{"compound": "Ba₂Mg₉Al₃", "space_group": "C2/c", "method": "r²SCAN", "volume [Å³/atom]": 25.2}
{"compound": "CeZn", "space_group": "Pm3̄m", "method": "r²SCAN", "states at the Fermi level [per eV per atom]": 1.50}
{"compound": "Y₂Co₂Sn", "space_group": "C2/c", "system": "recoil-free γ-ray resonance absorption by tin-119", "method": "r²SCAN", "isomer shift against CaSnO3 or SnO2 (Sn) [mm/s]": 1.63, "quadrupole splitting (Sn) [mm/s]": 0.49, "field gradient Vzz (Sn) [×10²¹ V/m²]": -5.87, "field gradient's asymmetry (Sn)": 0.06}
{"compound": "TaAl10", "space_group": "Fd-3m", "method": "r²SCAN", "mean Bader basin volume (Ta) [Å³]": 31.4, "mean Bader basin volume (Al) [Å³]": 16.3}
{"compound": "InSb2Se4Cl", "space_group": "C2/m", "method": "r2SCAN+rVV10", "electrons per atom (filled shells, Se 4p)": 4.4, "band centre from the valence band top (filled shells, Se 4p) [eV]": -2.38, "electrons per atom (filled shells, Cl 3p)": 5.5, "band centre from the valence band top (filled shells, Cl 3p) [eV]": -2.98}
{"compound": "NpCl₆", "space_group": "R3̄", "method": "HSE06", "calculated least direct gap [eV]": 2.71}
{"compound": "Ca₅Ag₄", "space_group": "C2/m", "method": "r²SCAN", "interband ε2 (3 eV)": 2.7, "interband ε2 (5 eV)": 2.7}
{"compound": "BaMgCuSn₂", "space_group": "I4̄m2", "method": "r²SCAN", "unscreened plasma energy of free electrons [eV]": 3.91, "least unscreened plasma energy over polarisations [eV]": 3.28, "lowest plasmon [eV]": 11.70, "sunlight absorbed by an opaque piece [%]": 51, "daylight through a 10 nm film [%]": 26, "width of hyperbolic range [eV]": 0.00}